Computed values

The etch step (*Si)GeBr3 + H(g) → *Si• + GeHBr3(g) (H• breaking the last Ge-Si back bond, from the Ge side) on Si(111) with one H bonded to every outermost Si atom (lateral cell area of 1.15 nm²) was studied in HSE06-D3(BJ)//r2SCAN+rVV10 with a CCSD(T) cluster correction (remark: this method missed its lab check on barriers; its electronic state is in doubt; semilocal DFT tends to lower or remove radicals' barriers; the saddle covers only a later part of the step; the saddle covers only part of the step), where its reverse activation energy from the adsorbed products equals 0.99 eV. O-vacancy defect near the interface of an amorphous Al2O3 film on amorphous SiO2 (2.6 Å into the amorphous Al2O3 from interface 1, total charge +1, reaction: H in the O vacancy → the vacancy + H on a nearby anion) was studied in HISS (remark: one path at one site in one model; the products have a lower arrangement; not checked against measurements), where its ETS − EFS equals 0.65 eV and its reaction energy, ΔE equals 3.22 eV. The etch step F(g) → F (on the site's own Ge), with none of the surface's bonds parted (the first reaction of F• near the Ge-Ge back bond of (*Ge)2GeF2; once the site has reacted with 1 F2) on F-terminated Si0.5Ge0.5(100)-(2×1) surface with one F per dimer atom (lateral cell area of 1.22 nm²) was studied in RPBE//r2SCAN+rVV10 (remark: r2SCAN+rVV10 missed its lab check on barriers; a barrierless path may exist; another bond may react more easily; its electronic state is in doubt; one random arrangement of the alloy; semilocal DFT tends to lower or remove radicals' barriers; the etchant has already bound at the start; the saddle covers only part of the step; the saddle may be that of another motion), where its Eb,rev equals 0.24 eV. a threefold-coordinated Si atom (C_3≡Si•) near the interface of SiO2 on polar 4H-SiC faces (0.8 Å into the 4H-SiC from interface 1, the Si face, (0001), of 4H-SiC against SiO2, total charge 0, reaction: Si• + NH3 → Si-NH2 + H) was studied in LC-ωPBE (remark: one path at one site in one model; an end point may not be fully relaxed; more than one step, with one saddle converged; not checked against measurements), where its ETS − EFS equals 0.49 eV.